r2SCAN run on CoRuAl2 (space group P4/mmm, no. 123) finished: density of states within about 0.2 eV of the Fermi level = 0.460 states/eV per atom, mean Fermi velocity = 4.649 10⁵ m/s
PET-MAD-S 1.6 (machine-learned potential) run on RuAsP (space group Pmn21, no. 31), neutral As vacancy defect, 24-atom cell, from the pure elements finished: formation energy = 2.49 eV
PBEsol run on In2GaAl2As5 (space group Cm) finished: lattice constant a = 7.144 Å, lattice constant b = 4.126 Å, lattice constant c = 17.03 Å
PBE run on L10 NiMn (space group P4/mmm), (110) surface, 12.3 Å film finished: mean distance to the nearest neighbour = 2.487 Å, distance between the film's outermost nuclei = 10.32 Å, shortest distance between two atoms = 2.413 Å
rev-vdW-DF2 run on W2Mo2Se3Te5 (space group P3m1, no. 156), neutral Te vacancy defect (site 5 of 5), 36-atom cell, from the pure elements finished: formation energy = 2.27 eV
PBEsol+D3(BJ) run on HT-clinoenstatite MgSiO3, (001) surface, 7.4 Å film finished: ionization energy = 5.88 eV
optB86b-vdW run on Pd3Li3Al2 (space group Pmm2, no. 25), Ag substitutional on Pd (site 1 of 2), 1 in 12 finished: density of states within about 0.4 eV of the Fermi level = 0.401 states/eV per atom
HSE06 run on monoclinic AlNbO4 (space group C2/m), (100) surface, 5.8 Å film finished: ionization energy = 8.66 eV
PBEsol run on TiHfCN (space group R3m, no. 160), neutral N vacancy defect, 28-atom cell, from the pure elements finished: formation energy = 3.01 eV
PBE run on TaNb6N7 (space group P-6m2, no. 187) finished: lattice constant a = 2.959 Å, lattice constant c = 20.20 Å
r2SCAN run on SrGeTeS6 (space group P312, no. 149), (11-20) surface, 6.3 Å film (remark: doubtful: the cells may differ in a second way, such as a distortion that only some of them made, so their differences needn't come from the stated change) finished: electron affinity = 4.57 eV
PBEsol0 run on Sn3Ge3N8 (space group R-3m, no. 166), neutral N interstitial, 28-atom cell (remark: doubtful: the moment doesn't fit the electron count, so bands are partly filled on this k-mesh) finished: computed gap between filled and empty levels = 0.000 eV, net spin moment of the cell = 0.750 μB, largest spin moment on one atom = 0.345 μB
r²SCAN+rVV10 run on Nb2SeS3Br4 (space group Cm, no. 8), 2D form, 1 layer finished: electron affinity = 4.18 eV
r2SCAN run on SbGaSe2Te (space group R3m, no. 160), 2D form, 3 layers (remark: doubtful: it includes the strain energy of another functional's geometry) finished: cleavage energy = 0.06 J/m2
PBE+D3(BJ) run on romarchite (SnO), In substitutional on Sn, 1 in 16 finished: lattice constant a = 3.820 Å, lattice constant c = 4.741 Å, mean distance from the doped site to its 4 nearest neighbours = 2.343 Å, change in volume per atom = -1.102 %
r2SCAN run on CsCl-type LiPb (remark: doubtful: it includes the strain energy of another functional's geometry) finished: formation energy = -0.33 eV/atom; vs measured: formation enthalpy -61.2 kJ/mol (β-brass type, 298 K)
r2SCAN run on WPt (space group Pmma), (001) surface, 10.0 Å film finished: density of states within about 0.2 eV of the Fermi level = 0.781 states/eV per atom
RPBE+D3 run on Al (space group Fm-3m, no. 225) finished: computed band gap = 0.00 eV; vs measured: band gap 0 eV (a metal, no gap)
PBE run on SnPbSTe (space group R3m, no. 160) finished: lattice constant a = 4.388 Å, lattice constant c = 21.64 Å, density = 6.704 g/cm³, mean distance to the nearest neighbour = 3.016 Å, shortest distance between two atoms = 2.947 Å
EAM (force field) run on Pt2AuAg (space group C2/m), (010) surface, 8.4 Å film finished: surface energy = 1.72 J/m2
r²SCAN+D3(BJ) run on Lu2SO2 (space group Ima2) (remark: doubtful: it includes the strain energy of another functional's geometry) finished: formation energy = -3.34 eV/atom
r2SCAN run on Mg3ZnO4 (space group Pmm2, no. 25), Li substitutional on Zn, under +0.75% of biaxial strain in the (010) plane ({0001} on the underlying hexagonal axes), 1 in 4 (remark: doubtful) finished: net spin moment of the cell = 0.481 μB, largest spin moment on one atom = 0.089 μB
PBEsol run on Zn2NCl (space group Pna21), (010) surface, 3.6 Å film finished: electron affinity = 3.80 eV
PBE run on Ge4SnC3 (space group P3m1, no. 156), neutral Ge vacancy defect (site 4 of 4), 32-atom cell finished: mean outward shift of the defect site's first shell of neighbours = 0.359 Å, largest shift of a host atom = 0.495 Å